Calculated properties

formula, functional, remark, reaction energy (each species adsorbed separately) [eV]
Co(CH2CHCH2)(CO)(ads) → Co(CO)(ads) + CH2CHCH2(ads) on CoSi2(111) with Si termination, r2SCAN+rVV10//rev-vdW-DF2, this method puts whole depositions too far uphill, -0.47
the reaction CH3C(C)C(C)CH2* → CH3C(C)C(C)CH* + H* on Ru(10-11), r2SCAN+rVV10//rev-vdW-DF2, not checked against measurements, -0.06
reaction step from WOF4* and BH2* to WOF3* and BH2F* on the W(110) facet, r2SCAN+rVV10//rev-vdW-DF2, this method puts whole depositions too far uphill, -0.46
CCOH(a) → CCO(a) + H(a) on the Ir(211) facet, RPBE//rev-vdW-DF2, not checked against measurements, -0.16